Simulation summary

contact between two (0001) faces of TaSi2 in the C40 structure with 6.7 oxygen atoms per square nanometer in between, stack given from the bottom upwards, close-packed rows aligned; r2SCAN (remark: an idealized interface; a lower structure may exist); oxygen net Bader charge per unit area: -10.5 e/nm²
CsCl-type RhAl(110)/8 O atoms per nm²/CsCl-type RhAl(110) junction, stack given from the bottom upwards, close-packed rows aligned; r2SCAN (remark: an idealized interface; a lower structure may exist); oxygen net Bader charge per unit area: -12.5 e/nm²
bcc molybdenum (110) junction containing 7.1 oxygen atoms per square nanometre at the interface, stack given from the bottom upwards, close-packed rows aligned; r2SCAN (remark: an idealized interface; a lower structure may exist); oxygen net Bader charge per unit area: -8.6 e/nm²
O-intercalated hcp Ru(10-10) / hcp Ru(10-10) junction at 6.9 O atoms per nm², stack given from the bottom upwards, close-packed rows aligned; r2SCAN (remark: an idealized interface); oxygen net Bader charge per unit area: -6.3 e/nm²